Simulation summary

Q: What does GW (G0W0@r²SCAN) give for In2GeSe (I-42d) (start: r²SCAN)?
A: The computed Eg is 0.40 eV.

Task: estimate the r²SCAN+rVV10 result for Cd2Ge2Sb3P (C2).
Answer: computed Eg 0.12 eV

Task: estimate the HSE result for Pb31GeSe32 (R3m).
Answer: computed Eg 0.74 eV

Q: What does HSE give for Ho2V2O7 (Fd-3m) (remark: 4f levels left out)?
A: The computed Eg is 2.03 eV.